compound; space group; theory; result
orthorhombic Ca4In3Si; Pmm2, orthorhombic; r²SCAN; "mean Bader charge (Ca) 1.36 e; mean Bader charge (In) -1.26 e; mean Bader charge (Si) -1.66 e"
Ni7Ge3; C2/m; r²SCAN; "mean Bader basin volume (Ni) 10.8 Å³; mean Bader basin volume (Ge) 12.5 Å³"
monoclinic K6Mg2O5; C2/m, monoclinic; r²SCAN; "hole mass (at 11° from [101]) 9.0 m_e; hole mass (at 11° from [10−1]) 17 m_e"
Hf8C3N2; C2/m; r²SCAN; computed band gap 0.0 eV
Ce3Cu4Sn4; Immm; r²SCAN; "mean Bader basin volume (Ce) 22.2 Å³; mean Bader basin volume (Cu) 16.8 Å³; mean Bader basin volume (Sn) 27.4 Å³"
rhombohedral Ba2Mg3Ag; R-3m, rhombohedral; r²SCAN; "reflectance (450 nm) 54 %; reflectance (550 nm) 70 %; reflectance (633 nm) 72 %; reflectance (650 nm) 72 %"
orthorhombic HfVW; Imma, orthorhombic; r²SCAN; formation energy -0.1 eV per atom
MgNb2Pt9; P4/mmm; r²SCAN; "permittivity at 633 nm (ε1) 14; permittivity at 633 nm (ε2) 35"
Ho2S3; Pnma; r2SCAN shifted to the HSE06 gap; "refractive index at 589 nm (along a) 2.91; refractive index at 589 nm (along b) 2.89; refractive index at 589 nm (along c) 3.01"
triclinic C26H32N6NiO8; P-1, triclinic; r2SCAN+rVV10 shifted to the HSE06 gap; "refractive index at 589 nm (at 4° from b) 1.77; refractive index at 589 nm (at 16° from c) 1.84; refractive index at 589 nm (nearly perpendicular to the bc plane) 1.87"
triclinic C7H12O4; P-1, triclinic; HSE06; "computed least direct gap 5.65 eV; computed band gap with spin-orbit coupling 5.58 eV"
orthorhombic Sr2YAlS5; Cmc21, orthorhombic; r²SCAN; "shear modulus 26.9 GPa; Young's modulus 68.2 GPa; Poisson ratio 0.27; density 3.47 g/cm³; hydrostatic bulk modulus 47.8 GPa; universal anisotropy index 1.0"